## Bi3Sb (space group Pm), +2.25% uniaxial strain along [001], other dimensions held
LDA results
elastic strain energy: 3.584 meV per atom
axial stress under uniaxial loading (tensile positive): 1.450 GPa

## InS (space group C2/m), +2% biaxial strain in the (010) plane
CHGNet 0.3.0+D3(BJ) (machine-learned potential) results
remark: doubtful: it relaxed to a cell whose proportions differ from the given one's by over 8%
elastic strain energy: 0.810 meV per atom
⟨σ∥⟩ (tension positive): -0.032 GPa

## AgIn2 (space group R3m), +1.5% uniaxial strain along [11-20], other dimensions held
PBE results
remark: doubtful
elastic strain energy: 0.689 meV per atom

## Co3 Cu2 (space group P-3m1), uniaxial [0001] strain of +3.6%
MEAM (force field) results
elastic strain energy: 10.13 meV per atom
axial stress under uniaxial loading (tensile positive): 7.839 GPa